{"compound": "gas-phase reaction Zr(iPr)Cl3 → ZrCl3 + iPr", "method": "a collision-limit estimate on PBE0-D3(BJ)", "remark": "not checked against measurements", "log10 of the upper limit to the high-pressure-limit rate constant (s⁻¹) at 200 °C": -8.8, "log10 of the upper limit to the high-pressure-limit rate constant (s⁻¹) at 300 °C": -4.0, "log10 of the upper limit to the high-pressure-limit rate constant (s⁻¹) at 400 °C": -0.6}
{"compound": "H₃O⁺-assisted Si–O bond scission of Si(OH)₃-OH by aqueous H₃PO₄", "system": "with 3 extra water molecules treated explicitly, 1 mol L⁻¹ preassembled etchant, via an associative pathway", "method": "ωB97M-V/SMD//B3LYP-D4", "remark": "this method missed its lab check; in ωB97M-V/SMD it lies below a neighboring minimum, so is no barrier from that side", "ΔG_TS1 relative to the sum of the isolated reactants (Si–O bond making, T = 25 °C) [kJ/mol]": 40.8}
{"compound": "4H-SiC", "system": "vanadium at the Si position, -1 charge state with 2 unpaired electrons, at the Si k site of the 4H polytype", "method": "HSE06", "remark": "from a small supercell, whose images affect the defect strongly", "V–C distance to the 3 nearest C neighbors [Å]": 2.00, "harmonic vanadium–carbon stretch constant for the 3 closest carbon atoms [eV/Å²]": 10.7, "V–C distance (4th nearest C atom) [Å]": 2.05, "bond-stretching force constant k between V and its 4th closest C atom [eV/Å²]": 8.7}
{"compound": "substitutional defect Ti_Hf in an unsupported 1T-HfSe₂ sheet one monolayer thick", "method": "rev-vdW-DF2", "remark": "a lower bound, as the guest's own compounds aren't counted; not checked against measurements", "Hf-rich formation energy for charge state q = 0, with titanium supplied from its hcp metal [eV]": 0.75, "Se-rich formation energy for charge state q = 0, with titanium supplied from its hcp metal [eV]": -3.08}
{"compound": "N_O defect in amorphous InGaZnO₄", "system": "O site with Ga–O = 1.83 Å and In–O = 2.11, 2.18, 2.27 Å before defect formation", "method": "HSE06", "remark": "a learned potential made the glass; not checked against measurements, and a related check on crystals missed; a single hole may be bound too weakly; one site in one model", "correlation energy U including structural relaxation [eV]": -0.62}
{"compound": "α-quartz SiO2", "space_group": "P3221", "system": "Na on Si's site", "method": "r2SCAN", "number of unpaired spins in charge state +3": 0.0, "number of unpaired spins in charge state +1": 0.0, "number of unpaired spins in charge state 0": 1, "number of unpaired spins in charge state -1": 0.0, "number of unpaired spins in charge state -2": 1, "number of unpaired spins in charge state -3": 0.0}
{"compound": "AlH(CH₃)F* fragmentation step giving AlHF* + CH₃* on an IrAl(110) slab with an Al/Ir mixed termination", "method": "rev-vdW-DF2", "TS Al···C distance (bond cleavage) [Å]": 2.68, "imaginary frequency of the transition state (magnitude, rigid slab) [cm^-1]": 185, "net QTAIM charge on the adsorbate in the transition state [e]": 0.39, "ZPE correction to the forward barrier [eV]": -0.04}
{"compound": "amorphous In-Ga-Zn oxide (In:Ga:Zn = 4:2:3)", "system": "O atom (bonded to 1 In, 1 Ga and 1 Zn; 3.31 Å from the defect) at an O vacancy holding one H (charge +1; as H on metal; the missing O was bonded to 2 In and 1 Ga; nearest metals Ga at 1.7 Å, In at 2.2 Å, In at 2.3 Å, Zn at 2.7 Å and Zn at 3.5 Å)", "method": "LAK on r2SCAN geometries", "remark": "such values missed their lab check; a learned potential made the glass", "¹⁷O quadrupole coupling constant (C_Q) [MHz]": 5.84}
{"compound": "baddeleyite (ZrO₂)", "system": "Fe at the Zr position (Fe(Zr)), charge -1, spin 5/2, about C1 symmetry, nucleus: O with 3 Zr at 2.13 to 2.24 Å and 1 Fe at 2.17 Å, 2.17 Å from the atom with the most spin", "method": "PBEsol on HSE06 geometries", "¹⁷O isotropic hyperfine coupling constant [MHz]": -8.12, "oxygen-17 anisotropic hyperfine constant b, defined by A∥ = a + 2b [MHz]": -2.73, "nuclear quadrupole coupling constant of ¹⁷O [MHz]": -1.13, "integrated spin magnetization in the atom's Voronoi volume [electrons]": 0.098}
{"compound": "gas-phase abstraction Ir(EtCp)(cod) + CH3 → Ir(cyclo[C(CHCH3)CHCHCHCH])(cod) + CH4", "system": "cod: 1,5-cyclooctadiene", "method": "ωB97M-V//ωB97X-D3(BJ)", "remark": "this method missed its lab check on transition metals' reaction enthalpies", "enthalpy of reaction at 298 K [kJ/mol]": -62.1, "free enthalpy of reaction ΔrG at 100 °C and 1 bar [kJ/mol]": -63.0, "free enthalpy of reaction ΔrG at 200 °C and 1 bar [kJ/mol]": -63.0, "free enthalpy of reaction ΔrG at 300 °C and 1 bar [kJ/mol]": -62.8, "free enthalpy of reaction ΔrG at 400 °C and 1 bar [kJ/mol]": -62.7}
{"compound": "a-In–Ga–Zn–O with cation ratio In:Ga:Zn = 3:1:2", "system": "O atom (bonded to 3 In and 1 Zn; 3.39 Å from the defect) at an O vacancy holding one H (charge -1; as H on metal; the missing O was bonded to 3 In and 1 Zn; nearest metals In at 1.7 Å, In at 2.1 Å, In at 2.5 Å, In at 2.7 Å and Zn at 3.7 Å)", "method": "HSE06 on r2SCAN geometries", "remark": "such values missed their lab check; a learned potential made the glass; it may ionize in a larger cell; metals trap two of the electrons, and in HSE06 such forms are almost never as stable as charge +1", "¹⁷O quadrupole coupling constant (C_Q) [MHz]": 2.83}
{"compound": "amorphous Al₂O₃ on an amorphous In₃GaZn₂O₈ substrate", "system": "O atom (bonded to 3 Al at 1.74 to 1.91 Å; 2.8 Å from the defect's centre; 3.2 Å into the amorphous Al2O3 from the interface) at an O vacancy with added N (charge 0; spin moment 1 μB; 5.3 Å into the amorphous Al2O3 from the interface) in a stack", "method": "HSE06", "remark": "one small model of the interface", "O IAO charge (ground state) [e]": -0.90}
{"compound": "cubic ZrN", "space_group": "Fm-3m", "method": "r2SCAN", "⟨q_Bader⟩ (Zr) [e]": 1.96, "⟨q_Bader⟩ (N) [e]": -1.96}
{"compound": "Ta_Co in CoAl(110) (Al/Co-terminated, site depth 0.2 Å)", "method": "RPBE on rescaled rev-vdW-DF2 geometries", "remark": "the same calculation in rev-vdW-DF2 missed its lab check on pure metals; reference state: run without spin, though it may be magnetic", "segregation energy relative to the equivalent site 4.1 Å below the surface (negative if this site is favored) [eV]": -1.16}
{"compound": "step in which adsorbed MoOCl₄ and adsorbed SiH₃ react to give adsorbed MoOCl₃ and adsorbed SiH₃Cl on Si-terminated tetragonal MoSi₂(112)", "method": "harmonic transition-state theory on r2SCAN+rVV10//rev-vdW-DF2", "remark": "the same calculation in rev-vdW-DF2 missed its lab check on barriers; the path may rise further; only an estimate, as no saddle converged", "log10 of the reverse rate constant in s⁻¹ at 300 °C, per site at unit coverages": 4.6}
{"compound": "aqueous cleavage of the Si-Ge bond of Si(OSiH3)(GeH3)2-GeH3 (a cluster model of SiGe under its native oxide) by HF", "system": "associative attack at 1 molar etchant, with 3 more water molecules included explicitly", "method": "ωB97M-V/C-PCM//B3LYP-D4", "remark": "this method missed its lab check", "Gibbs free energy of association of the separated reactants into the reactant complex at 25 °C [kJ/mol]": 37.3, "relative Gibbs free energy of TS1 (Si-F bond forming and 2 H transfers, 25 °C, separated reactants set to zero) [kJ/mol]": 76.9, "relative Gibbs energy of the intermediate adduct (25 °C, separated reactants taken as zero) [kJ/mol]": 79.8, "ΔG‡ of the second TS (Si–Ge scission with H transfer, 25 °C) measured from the separated reactants [kJ/mol]": 92.0, "G(product complex) − G(separated reactants) at 25 °C [kJ/mol]": -44.3}
{"compound": "cubic Mo", "space_group": "Im-3m", "system": "suspended (100)-oriented film, 0.47 nm in thickness,, 3-layer slab", "method": "r2SCAN", "remark": "not checked against measurements; magnetic here, unlike the bulk, perhaps spuriously", "per-atom excess energy E_exc vs. bulk (0 K) [eV atom⁻¹]": 1.491, "excess energy normalized by the nominal surface area at 0 K [J/m²]": 3.60}
{"compound": "clean Si(001)-(2×1) surface, εxx = εyy = −3.0%", "system": "reaction PH3(g) → PH2* + H* (dissociative adsorption) at the two atoms of one dimer (bare Si and bare Si), 2.22 nm² simulation cell", "method": "transition-state theory on RPBE//r2SCAN+rVV10", "remark": "r2SCAN+rVV10 missed its lab check on barriers", "log10 of the rate constant in s⁻¹ from the adsorbed state at 800 °C": 9.5, "log10 of the rate constant in s⁻¹ from the adsorbed state at 1000 °C": 10.0}
{"compound": "MgO", "system": "H interstitial (Hᵢ), ground-state structure at each charge state q", "method": "HSE06", "remark": "not checked against measurements", "triply degenerate eigenvalue of the elastic dipole tensor (q = -1, EF = Ev, > 0 for dilatation of the crystal) [eV]": 11.8}
{"compound": "fluorinated β-Ga2O3(010), with 11.6 F per nm²", "system": "reaction Ga* + 3 F* + CH3CN(g) → Ga vacancy + GaF3(CH3CN)(g) at a top Ga atom (originally bonded to 3 F and 2 O), 1.37 nm² cell", "method": "ωB97M-V//r2SCAN+rVV10", "remark": "not checked against measurements; the surface is metastable, as it has a lower form", "ΔE_overall per atom removed [eV]": 3.71}
{"compound": "reaction Cu(hfac)2* → Cu(hfac)* + hfac* on Al-terminated θ-CuAl2(001) precovered with 15.9 Al per nm²", "system": "1.83 nm² cell, hfac: hexafluoroacetylacetonate", "method": "r2SCAN+rVV10//rev-vdW-DF2", "remark": "the same calculation in rev-vdW-DF2 missed its lab check on clean surfaces' barriers; it may split as it lands", "activation barrier relative to the adsorbed reactant [eV]": 0.12}
{"compound": "tetragonal (P42/nmc) HfO2 with Y on 6.25% of the cation sites and Nb on 6.25% of the cation sites", "system": "stress-free, one quasi-random Hf28Y2Nb2O64 cell", "method": "r2SCAN+rVV10", "remark": "this method missed its lab check; the tetragonal cell is distorted, and is tetragonal only on average; the cell is held, and may deform if free", "mean static relative permittivity at constant strain": 50.1, "minimum principal value of the static relative permittivity tensor at fixed strain": 20.3, "median principal value of the static relative permittivity tensor, constant strain": 57.6, "highest principal static relative permittivity at constant strain": 72.2}
{"compound": "a shorted capacitor of polar (Pca21) Hf0.5Zr0.5O2 (001) between W-ended WN(0001) electrodes", "system": "8 cation planes thick, ordered alloy, NiAs-type WN strained to fit the film, abrupt single-domain model, polarization counted from cubic fluorite", "method": "LDA on r2SCAN+rVV10 geometries", "remark": "not checked against measurements; the electrode is strained by up to 7.2%", "internal electric field along the film normal (positive along the polarization) [MV/cm]": -0.4}
{"compound": "cubic Al", "space_group": "Fm-3m", "system": "[111] compression with full transverse and shear relaxation", "method": "r2SCAN", "remark": "past the first instability in r2SCAN", "σ_true (compression positive) at compressive strain ε = 14% [GPa]": 19.5, "σ_true (compression positive) at compressive strain ε = 15% [GPa]": 19.3, "σ_true (compression positive) at compressive strain ε = 16% [GPa]": 18.5}